Calculated properties

formula, theory, remark, reaction energy (each species adsorbed separately) [eV]
the reaction HCHO* → CH2* + O* on Co/Si-terminated CoSi2(110), r2SCAN+rVV10//rev-vdW-DF2, not checked against measurements, -1.46